With DFT (r2SCAN), we obtain for monoclinic VNi2Ir2 [C2/m] a smallest nickel–nickel separation d_min of 2.53 Å, a V–Ni nearest-neighbor distance of 2.56 Å and a Ni–Ir nearest-neighbor distance of 2.57 Å.

With DFT (r2SCAN), we obtain for monoclinic Nb2Cr4Zn3C3 [C2/c] a Cr–C nearest-neighbor distance of 1.95 Å, a Nb–C nearest-neighbor distance of 2.18 Å and a smallest zinc–zinc separation d_min of 2.56 Å.

With DFT (r2SCAN), we obtain for monoclinic CaSiO3 [P21/c] a Si–O nearest-neighbor distance of 1.59 Å and a Ca–O nearest-neighbor distance of 2.26 Å.

Calculations on orthorhombic Y2AgGe [Amm2] with DFT (r2SCAN) yield an Ag–Ge nearest-neighbor distance of 2.79 Å and an Y–Ge nearest-neighbor distance of 3.03 Å.

Calculations on rhombohedral Co2Ni2Ga [R-3m] with DFT (r2SCAN) yield a smallest cobalt–cobalt separation d_min of 2.41 Å, a Co–Ga nearest-neighbor distance of 2.44 Å and a Ni–Ga nearest-neighbor distance of 2.44 Å.

Calculations on NaPd4P2 [Cmmm] with DFT (r2SCAN) yield a smallest phosphorus–phosphorus separation d_min of 2.23 Å, a Pd–P nearest-neighbor distance of 2.33 Å and a Na–Pd nearest-neighbor distance of 3.01 Å.

With DFT (r2SCAN), we obtain for orthorhombic ordered Hf0.5Zr0.5Nb7 [Cmmm] a smallest niobium–niobium separation d_min of 2.74 Å, a Hf–Nb nearest-neighbor distance of 2.93 Å and a Zr–Nb nearest-neighbor distance of 2.93 Å.

With r2SCAN+rVV10, we obtain for monoclinic TlGaI4 [P21/c] a Ga–I nearest-neighbor distance of 2.56 Å and a Tl–I nearest-neighbor distance of 3.50 Å.

With DFT (r2SCAN), we obtain for orthorhombic TiB [Pnma] a smallest boron–boron separation d_min of 1.81 Å and a Ti–B nearest-neighbor distance of 2.35 Å.

With DFT (r2SCAN), we obtain for Ag5Ga2Sn [Immm] an Ag–Ga nearest-neighbor distance of 2.67 Å and a smallest tin–tin separation d_min of 3.05 Å.

Calculations on Zr2TaCu6 [P6/mmm] with DFT (r2SCAN) yield a smallest copper–copper separation d_min of 2.45 Å, a smallest tantalum–tantalum separation d_min of 2.71 Å and a smallest zirconium–zirconium separation d_min of 2.71 Å.

With DFT (r2SCAN), we obtain for orthorhombic ordered Sr0.5Ca0.5Si [Pmc21] a smallest silicon–silicon separation d_min of 2.45 Å, a Ca–Si nearest-neighbor distance of 3.15 Å and a Sr–Si nearest-neighbor distance of 3.18 Å.